| compound | system | method | remark | result |
|---|---|---|---|---|
| pristine Co(0001) | Si atom (bonded to 3 Co of the surface) of reacted SiI4 (split into Si (on Co) and 4 × I (on Co)), areal coverage of 1.19 per square nanometer | PBEsol ΔSCF on r2SCAN+rVV10 geometries | its lab check passed, but had no case like this; other products may be lower | binding energy of the Si 2p3/2 photoemission line (zero at the Fermi level, calibrated using one measured line) 99.22 eV |
| bare Pd(111) | Si atom (in Cl2Si; bonded to 2 Cl, and to 3 Pd of the surface) of reacted SiH2Cl2 (split into Cl2Si (on Pd) and 2 × H (on Pd)), coverage 0.95 per nm² | r2SCAN ΔSCF on r2SCAN+rVV10 geometries | its lab check passed, but had no case like this; other products may be lower | binding energy of the Si 2p3/2 photoemission line (zero at the Fermi level, calibrated using one measured line) 100.60 eV |
| a-Al2O3 (7.2 OH/nm²) | Si atom (in Cl5Si2; bonded to 3 Cl and Si) of the adsorbed product of the step O-H* + Si2Cl6 → O-Si(SiCl3)Cl2* + HCl (SiCl3 = trichlorosilyl), areal coverage of 0.90 per square nanometer | PBEsol ΔSCF on r2SCAN+rVV10 geometries | its lab check passed, but had no case like this; one small patch, and a learned potential made the glass; the surface is metastable, as it has a lower form; the product may have lower forms | binding energy E_b of the silicon 2p3/2 level with respect to the vacuum level of the surface without adsorbates (calibrated to one measured line) 107.78 eV |
| hydroxylated MgO(111) surface with 13.1 bridging OH groups per nm² | Si atom (bonded to 2 H and 2 Cl, and to O of the surface) of intact adsorbed SiH2Cl2, areal coverage of 1.09 per square nanometer | r2SCAN ΔSCF on r2SCAN+rVV10 geometries | its lab check passed, but had no case like this; at best metastable, as a reacted form is lower; a bond of the surface opens | binding energy E_b of the silicon 2p3/2 level with respect to the vacuum level of the surface without adsorbates (calibrated to one measured line) 104.91 eV |